Calculated properties

Compound	Symmetry	System	Method	Remark	Result
beta-Si3N4	-	S_N defect, 2c Wyckoff site, 3 Si neighbors, mean distance 1.73 Å	G₀W₀@r2SCAN + r2SCAN relaxation energies	the host's gap may be too narrow; not converged with the cell's size; not checked against measurements	transition level above valence band (+1/-1) 4.32 eV
Si3N4 on (111) silicon	-	mean line of the regular N atoms inside the amorphous Si3N4 in a stack	PBEsol ΔSCF on HSE06 geometries	one small model of the interface	core-level N 1s binding energy (from the valence band maximum of Si, calibrated to one measured line) 397.74 eV
the gas-phase ion-pair formation e⁻ + SiF3(OCH2CF3) → SiF2(OCH2CF3)⁺ (rearranged) + F⁻ + e⁻	-	-	B2GP-PLYP-D3(BJ)//ωB97X-D3(BJ)	not checked against measurements	thermochemical threshold energy at 0 K 10.10 eV
wurtzite AlN doped with 4.17% In on the cation sites	-	zero stress, one Al46In2N48 SQS supercell, best unconstrained minimum-energy path found for switching 48 f.u.	HSE06 on r2SCAN+rVV10 geometries	not checked against measurements	switching barrier 86.5 meV per formula unit
dried amorphous SiO2, with strained, exposed Si and 1.4 free OH per nm²	-	surface O atom (bonded to Si, and to B of the adsorbate; 0.9 Å below the adsorbate-free surface's top heavy atom) beside reacted BF3 (split into BF2 (on O) and F (on Si)), coverage 0.69 per nm²	HSE06 ΔSCF on r2SCAN+rVV10 geometries	its lab check passed, but had no case like this; one small patch, and a learned potential made the glass; the surface is metastable, as it has a lower form; other products may be lower	core-level O 1s binding energy (from the vacuum level of the adsorbate-free surface, calibrated to one measured line) 538.98 eV; core-level O 1s binding-energy shift (relative to the substrate's own line) 0.82 eV
amorphous InGaZnO4 with a low mass density of 4.75 g cm⁻³	-	In atom (neighbours O at 2.09, 2.16, 2.19 and 2.27 Å; H at 1.79 Å; nearest metal Ga at 2.99 Å; 1.79 Å from the defect) at an O vacancy holding two H (charge 0; as two H on metals; the missing O was bonded to 2 In, 1 Ga and 1 Zn; nearest metals In at 2.0 Å, Ga at 2.3 Å, In at 2.5 Å, Zn at 2.5 Å and Zn at 3.4 Å)	HSE06 on r2SCAN geometries	such values missed their lab check, which had only other elements; a learned potential made the glass	quadrupole coupling C_Q of ¹¹⁵In 197 MHz; field-gradient asymmetry η 0.71
β-Ga2O3	C2/m	C_O defect, O site, CN = 3 (Ga), d_avg = 1.91 Å, M = 0 μB (q = +4), 1 μB (q = +3), metastable at q = +4	HSE	it has rearranged away from the named sites; one charge is never the lowest (negative U); an unsure charge correction; the host also self-traps holes; such energies were too low in their lab check	vertical emission energy if radiative (hole capture at charge +3) 0.66 eV; vertical photoionization energy (hole release from charge +4) 3.69 eV
polar orthorhombic (Pca21) ZrO2 with Y on 6.25% of the cation sites, Ge on 3.12% of the cation sites and compensating vacancies on 1.56% of the O sites	-	stress-free, one quasi-random Zr29Y2GeO63 cell	DFT-LDA	-	mean static permittivity (at fixed strain) 27.3; static permittivity along the long axis a (at fixed strain) 21.8; static permittivity along b (at fixed strain) 27.5; static permittivity along the polar axis c (at fixed strain) 32.6